DFT results

Crystal; Space group; Case; Functional; Result
monoclinic SnO(SO₄); C2/c; -; DFT-HSE06; "calculated least direct gap 4.35 eV; calculated band gap with spin-orbit coupling 4.34 eV; density 4.30 g/cm³; energy above competing phases 39 meV/atom"
Rh2W3O12; R-3; -; r²SCAN+U; volume 17.1 Å³ per atom
cubic Sc₁₅VRu₈Pt₈; F4̄3m; ISPIN = 1; DFT-r2SCAN; energy of formation -0.96 eV per atom
Y2MgTe4; R-3m; -; r²SCAN+rVV10; net moment 0.00 μB per atom
AuIn11Si12Se36; P1; -; HSE06+D3; net moment 0.00 μB per atom
monoclinic CsZnPH₄Br₄; P2₁/c; -; DFT-r2SCAN; volume 24.5 Å³ per atom
triclinic Cs₆Ta₅NbBrF₃₅; P1; -; derived from HSE06, and from the study of self-trapping (r²SCAN+rVV10, with the carrier's self-interaction removed); calculated band gap less the depth of the self-trapped hole's level 1.36 eV
LiGdH2O; Pnma; -; DFT-r2SCAN; calculated band gap 3.41 eV
Ta13Fe2; Pnnm; (110) surface; DFT-r2SCAN; adsorption energy of whole CH4 in r2SCAN -0.29 eV
BaMg6Al6Ti2O20; R-3; -; r²SCAN+U; volume 9.9 Å³ per atom
Ti₂AuN MAX phase; -; -; DFT-HSE06; calculated band gap 0.00 eV
trigonal Bi₃SBr₇; P3m1; -; r²SCAN+D4; volume 34.0 Å³ per atom
monoclinic Cu₁₆Ta₃Nb₁₂WO₄₈; C2; -; DFT-r2SCAN; energy of formation -2.13 eV per atom
ZrMo3Te6I2; P63/mmc; (0001) surface; r²SCAN+rVV10; surface energy 0.18 J/m²
tetragonal ordered Mg₀.₂Cd₀.₈O; I4/mmm; start: HSE06; G0W0@HSE06; "least direct gap by G0W0 from HSE06 2.98 eV; excess of the least direct gap over the band gap by G0W0 from HSE06 1.27 eV"
YSc3O6; Ia-3; Mg on Sc's site; derived from HSE06, and from the study of a defect (r²SCAN, against HSE06's band edges, with one trapped carrier's self-interaction removed); distance of the dopant's acceptor level from the nearer band edge 1.07 eV